Calculated properties

Within BEEF-vdW on rev-vdW-DF2 geometries, an ordered monolayer of the phosphonic acid C10H6F17O3P (R-PO(OH)2 → RPO3H* + H*, R = 1H,1H,2H,2H-perfluorodecyl, H* on a surface anion) on clean (-111) surface of monoclinic HfO2 (remark: this kind of calculation missed its lab check; at one density or more, protons moved, so the layer isn't quite the equation's product) is found to have an energetically most favourable coverage on a per-molecule basis, of 2.29 and 3.44 of 2.29 molecules/nm².